We ran PET-OMAD-S (machine-learned potential) on tetragonal AlV<sub>4</sub>Mo<sub>5</sub> (P4/mmm) and found that its frequency of the lowest Γ-point optical mode (negative values denote imaginary frequencies) is 48.98 cm-1.
When ScAl3N4 (P-43m) is calculated with DFT-r2SCAN, the strong optical absorption onset E<sub>onset</sub> at 10 μm⁻¹ is 4.629 eV, the reflectance R at λ = 589 nm is 15.56 %, the index of refraction at 589 nm is 2.303, the extinction coefficient at 589 nm is 0.000, the index of refraction at 193 nm is 2.790 and the extinction coefficient at 193 nm is 1.366.
We ran r²SCAN+rVV10 on trigonal Ta<sub>2</sub>WVTe<sub>8</sub> (P3m1) (-0.8% equibiaxial strain in (0001)) and found that its atomic volume is 26.5 Å^3/atom.
When monoclinic Nb<sub>4</sub>Ni<sub>3</sub>Rh<sub>5</sub> (Pm) is calculated with SevenNet-0 (machine-learned potential), the frequency of the lowest Γ-point optical mode (negative values denote imaginary frequencies) is 39.51 cm-1.
We ran LAK on monoclinic Al<sub>6</sub>AsP<sub>5</sub> (Cm) (under uniaxial strain of +2% in the [001] direction) and found that its electron effective mass is 0.35 m₀.
We ran PET-OMAD-S (machine-learned potential) on tetragonal CaCu<sub>6</sub>Ge<sub>2</sub> (P4/mmm) and found that its E<sub>f</sub> is -0.19 eV per atom.
We ran DFT-HSE06 on rhombohedral ScGaO<sub>3</sub> (R-3) (same cell size and shape as ScAlO<sub>3</sub>) and found that its calculated E<sub>g</sub> is 6.70 eV.
We ran DFT-r2SCAN on orthorhombic Na<sub>2</sub>CdBr<sub>4</sub> (Cmmm) (under uniaxial strain of -1.5% in the [001] direction) and found that its atomic volume is 28.9 Å^3/atom.
We ran DFT-r2SCAN on tetragonal HfTiGe (P4/nmm) (same cell size and shape as HfTiSi) and found that its mean nearest-neighbour (NN) spacing is 2.694 Å and its average of the 9 shortest interatomic distances from the Ge site is 2.717 Å.
We ran r²SCAN+D3(BJ)-ATM on hexagonal YRu<sub>3</sub>AlSn (P6<sub>3</sub>/mmc) (+2.4% equibiaxial strain in (0001)) and found that its atomic volume is 18.6 Å^3/atom.
We ran DFT-PBEsol on Fe2Ni9As (P4/mmm) (at 7.5 GPa) and found that its relative volume change is -3.174 %.
We ran r²SCAN+D4 on cinnabar-type HgO (+0.75% equibiaxial strain in (10-10)) and found that its calculated lowest direct band-gap energy E<sub>dir</sub> is 1.876 eV.
We ran DFT (LDA) on tetragonal Ni<sub>2</sub>AgPb (P4/mmm) and found that its density of states within about 0.4 eV of the Fermi energy is 0.603 states/eV per atom and its highest Gamma-point phonon wavenumber of the calculated cell is 218.9 cm-1.
When cubic W<sub>2</sub>MoNi (Fm-3m) is calculated with PET-OMat-S (machine-learned potential), the E<sub>f</sub> is 0.26 eV per atom.
When monoclinic Ni<sub>3</sub>Au<sub>2</sub>CuSn<sub>2</sub> (Pm) (under uniaxial strain of +2.4% in the [100] direction) is calculated with DFT-HSE06, the density of states within about 0.2 eV of the Fermi energy is 0.350 states/eV per atom.
When tetragonal Y<sub>2</sub>FeAl<sub>4</sub>Ge<sub>2</sub> (I4/mmm) is calculated with SevenNet-0 (machine-learned potential), the Voigt–Reuss–Hill shear modulus is 30.24 GPa, the polycrystalline Young's modulus (Hill) is 81.29 GPa, the elastic tensor component C<sub>11</sub> is 132.0 GPa, the elastic tensor component C<sub>12</sub> is 68.10 GPa, the elastic tensor component C<sub>13</sub> is 63.30 GPa and the elastic tensor component C<sub>33</sub> is 129.2 GPa.